Calculated properties

formula; symmetry; method; mixing enthalpy with respect to I41md HfSe and I41md HfTe [meV/atom]
ordered HfTe₀.₅Se₀.₅; No. 7; RPA@r2SCAN; 74.42